## LiAl4BO8 (F-43m)
r2SCAN results
net moment: 0.00 μB/atom

## D019 TiCo3 (P63/mmc), (11-20) surface
r2SCAN results
work function: 4.34 eV

## monoclinic TlGaSe2 (C2/c)
DD-r2SCANH with spin-orbit coupling results
excess of the least direct gap over the band gap by DD-r2SCANH: 0.09 eV

## trigonal Ge3Se4 (P-3)
r2SCAN+rVV10 results
energy of formation: -0.26 eV/atom

## rhombohedral Fe2CoRhAl4 (R-3m), double counting: fixed, bands: pbesol, kelvin: 600
PBEsol+DMFT at 600 K with a fixed double counting, paramagnetic results
paramagnet's gap by DMFT: 0.0 eV
mass enhancement by DMFT: 1.45
electronic heat capacity coefficient γ by DMFT, per formula unit: 15.2 mJ/(mol K²)
paramagnet's largest lasting local moment along one axis by DMFT: 0.37 μB
largest instantaneous local moment along one axis by DMFT: 1.65 μB

## orthorhombic GaGeSb (Pmma)
r2SCAN+rVV10 results
calculated band gap: 0.00 eV

## Y2Cu2MgS5 (Cmcm)
r2SCAN+rVV10 results
energy of formation: -1.60 eV/atom

## cubic WRu3B (Pm-3m)
r2SCAN results
density: 12.76 g/cm³
cohesive energy: 6.52 eV/atom
states at Fermi level: 0.616 per eV per atom